DFT results

Ag3ReSc3Se8 (space group R-3m, rhombohedral)
functional: GGA-PBEsol
formation energy from the elements: -0.8 eV/atom

Al2As3In2N (space group Amm2, orthorhombic), +6.75% shear, axes [100] and [001]
functional: r2SCAN meta-GGA
calculated energy gap: 0.0 eV

cubic BaO3V, -1.5% [111] uniaxial strain
functional: GGA-PBEsol
volume: 12 Å3/atom

Lu3Sb2Te (space group P6_3/mmc, hexagonal)
functional: r2SCAN meta-GGA
volume: 28 Å3/atom

Ba2MnO6Te (space group P4/mmm, tetragonal), P4/mmm chemical order, 33% hetero-pairs
functional: HISS
calculated energy gap: 0.0 eV

Cu3Ir4 (space group I4/mmm, tetragonal)
functional: MACE-MPA-0 (machine-learned potential)
Voigt–Reuss–Hill shear modulus: 112.6 GPa
VRH-averaged elastic modulus E: 290.5 GPa
C11: 458.7 GPa
C12: 126.0 GPa
C13: 176.0 GPa
C33: 255.4 GPa

CSi7 (space group P-4m2, tetragonal), -1.5% [110] uniaxial strain
functional: MEAM (force field)
energy relative to the unstrained structure: 1.609 meV per atom
axial stress under uniaxial loading (tensile positive): -1.955 GPa

alpha-cristobalite GeO2, -0.8% [110] uniaxial strain
functional: r2SCAN meta-GGA
hole conductivity effective mass (directional harmonic mean): 2.660 m_e
energy relative to the unstrained structure: 0.096 meV per atom
axial stress under uniaxial loading (tensile positive): -0.262 GPa

Er2Pt2In (space group P4/mbm)
functional: r2SCAN meta-GGA
formation energy from the elements: -1.2 eV/atom

Au2Yb (space group P6/mmm, hexagonal)
functional: r2SCAN meta-GGA
mean density of states in a window of roughly ±0.2 eV centred on E_F: 0.247 states/eV per atom
mean carrier speed at the Fermi energy: 9.870 10⁵ m/s
Voigt–Reuss–Hill shear modulus: 14.71 GPa
VRH-averaged elastic modulus E: 41.51 GPa
C11: 148.4 GPa
C12: 137.8 GPa

Co4MnNb (space group F-43m, cubic)
functional: revTPSS
remark: doubtful: it includes the strain energy of another functional's geometry
formation energy from the elements: -0.1 eV/atom

TaWCo2 (space group P21/m)
functional: r2SCAN meta-GGA
formation energy from the elements: 0.1 eV/atom

CuKS3U (space group Cmcm, orthorhombic)
functional: HSE06 hybrid DFT
remark: doubtful: it includes the strain energy of another functional's geometry
formation energy from the elements: -1.6 eV/atom

C8H5BrN2O6 (space group P-1, triclinic)
functional: DFT-LDA
remark: doubtful
CBM effective mass: 8.66 m_e

CdMgO4Zn2 (space group P3m1, trigonal)
functional: r2SCAN meta-GGA
volume: 13 Å3/atom

AsC2Hf4S (space group P-6m2, hexagonal), -1% [0001] uniaxial strain
functional: GGA-PBEsol
mean density of states in a window of roughly ±0.2 eV centred on E_F: 0.336 states/eV per atom
energy relative to the unstrained structure: 1.156 meV per atom
axial stress under uniaxial loading (tensile positive): -2.501 GPa

S (space group I4/mmm, tetragonal), at 1 GPa
functional: r2SCAN+D3(BJ)
calculated energy gap: 0.0 eV
experiment: S (Fddd) at ambient pressure: band gap 2.6 eV (300 K)

C32H16O6 (space group P2_1/c, monoclinic), at 1 GPa
functional: r2SCAN+D3(BJ)
remark: without LO-TO splitting
highest Γ-point phonon frequency: 3234 1/cm

Cs2F6Ru (space group P-3m1, trigonal)
functional: CHGNet 0.3.0 (machine-learned potential)
B_0: 17 GPa

C9H9ClN2O2 (space group P-1, triclinic), (001) plane strained biaxially by +0.8%
functional: HSE06+D3(BJ)
calculated minimum direct band gap: 3.571 eV
hole conductivity effective mass (directional harmonic mean): 2.962 m_e
energy relative to the unstrained structure: 0.056 meV per atom
mean in-plane stress σ_∥ (positive = tensile): 0.125 GPa

fluorite AmO2
functional: HSE06 hybrid DFT
remark: doubtful
mean density of states in a window of roughly ±0.2 eV centred on E_F: 0.458 states/eV per atom
spin polarisation near the Fermi level: 100 %

Pb2Zn2SSe3 (space group R3m)
functional: r2SCAN meta-GGA
mass per unit volume: 5.929 g/cm³
average nearest-neighbor distance: 2.583 angstrom
cell parameter a: 4.020 angstrom
c: 48.88 angstrom
average distance from the Pb site to its 4 nearest neighbors: 2.953 angstrom

MgO3Pd (space group P6_3/mmc, hexagonal)
functional: MACE-MPA-0 (machine-learned potential)
B_0: 91 GPa

B4TaW2 (space group Immm, orthorhombic), +3.38% shear, axes [100] and [010]
functional: DFT-LDA
mean density of states in a window of roughly ±0.2 eV centred on E_F: 0.301 states/eV per atom
energy relative to the unstrained structure: 9.485 meV per atom
shear stress σ_s: 9.399 GPa